Computed values

| Formula | Symmetry | Case | Theory | Remark | Result | expt. |
|---|---|---|---|---|---|---|
| hexagonal-diamond Ge | P63/mmc | at 1.5 GPa | LDA | - | density 5.518 g cm⁻³; average nearest-neighbour interatomic distance 2.418 Å; shortest interatomic distance involving Ge 2.418 Å | Ge (α, Fd-3m) at ambient pressure: density = 5.32 g/cm³ |
| Fe (iron) | Fm-3m, cubic | - | PBEsol | doubtful | density 9.409 g cm⁻³; average nearest-neighbour interatomic distance 2.407 Å; a 3.403 Å; ⟨dNN⟩ (Fe site, 12-fold coordination) 2.407 Å | a = 3.59 Å (γ, fcc); Fe (α (bcc), Im-3m): density = 7.86 g/cm³ |